DFT results

Q: What does PBEsol+DMFT give for a Ge-for-Al substitution (Ge$_{Al}$) in rhombohedral AlCoIrTa (space group R3m) (substitution level 1/8)?
A: The largest lasting moment of a d shell in the paramagnet is 1.662 μB and the largest instantaneous moment of a d shell is 1.928 μB.

Task: estimate the rVV10 result for Pb8Sn4S9BrSe2 (space group Cm) (close pair).
Answer: lattice constant a 12.22 Å, lattice constant b 17.15 Å, lattice constant c 12.81 Å and shortest distance between the two Br atoms 4.215 Å

Task: estimate the DFT (LDA) result for a neutral Zr vacancy (V$_{Zr}$) in hexagonal ZrScSi (space group P$\bar{6}$2m) (27-atom supercell, elemental reference states) (remark: doubtful: it includes the strain energy of another functional's geometry).
Answer: formation energy 2.9 eV

Q: What does HISS give for Sr2CuP2O8 (space group C2/m) (remark: not the ground state)?
A: The largest spin moment on one atom is 0.799 μB.

Q: What does DFT-PBEsol give for tetragonal Rh$_{5}$CoMn$_{2}$Ti$_{8}$ (space group I4/mmm)?
A: The formation energy is -0.6 eV per atom.

Q: What does HSEsol give for the trigonal V$_{3}$TiC$_{2}$P$_{2}$ (11$\bar{2}$0) surface (space group P3m1) (6.1-Å-thick slab)?
A: The calculated band gap is 0.0 eV.

Q: What does WC give for the trigonal Ni$_{2}$SrF$_{6}$ (11$\bar{2}$0) surface (space group P$\bar{3}$1m) (10.4-Å-thick slab)?
A: The net magnetic moment is 0.4 μB per atom.

Task: estimate the DFT-r2SCAN result for the orthorhombic Hf$_{2}$ScCaN$_{4}$ (1 1 0) surface (space group Imma) (9.1-Å-thick slab).
Answer: density of states within about 0.2 eV of the Fermi level 0.143 states/eV per atom

Task: estimate the DFT-PBEsol result for rhombohedral Sr$_{3}$BaLiB$_{3}$N$_{6}$ (space group R$\bar{3}$m).
Answer: volume 15 Å³ per atom

Q: What does HISS+SOC give for the (100) surface of MgPb4Se5 (space group C2/m) (12.2 Å film)?
A: The calculated band gap is 1.2 eV.

Task: estimate the DFT-PBEsol result for tetragonal Sn$_{2}$Co$_{2}$Ca (space group I4/mmm).
Answer: bulk modulus 87 GPa

Q: What does BLYP give for the orthorhombic NiPtCo$_{4}$Fe$_{4}$ (0 1 0) surface (space group Amm2) (7.2-Å-thick slab)?
A: The density of states within about 0.2 eV of the Fermi level is 1.124 states/eV per atom, the spin polarisation near the Fermi level is -66.58 % and the largest spin moment on one atom is 2.945 μB.